crystal	space group	system	functional	result	lab value
beta-brass (ZnCu)	Pm-3m	-	LDA	theoretical band gap 0.00 eV	band gap = 0 eV (metallic, no gap)
In5SnSb3Te	P1	-	HSE06	theoretical band gap 0.23 eV	-
C4GePb5	I-4m2	+0.5% biaxial strain in the (001) plane	rev-vdW-DF2	density of states within about 0.2 eV of the Fermi level 0.159 states/eV per atom	-
Al3Hf2W	R-3m	-1.5% uniaxial strain along [0001]	r2SCAN	mean transverse strain 0.401 %	-